Computed values

| Crystal | Case | Functional | Bader charge of the Sr atom [e] | Total Bader charge of the ligands [e] | Outward displacement of the Sr atom [Å] | Length of the Sr atom's shortest bond to the surface [Å] | Number of the Sr atom's remaining bonds to the surface |
|---|---|---|---|---|---|---|---|
| SrF2(111) | top Sr atom (originally bonded to 7 F) carrying 1 CF3COO (the surface has 1 F fewer), surface unit cell of 1.29 nm² | r²SCAN+rVV10 | 1.72 | -0.88 | -0.02 | 2.45 | 6 |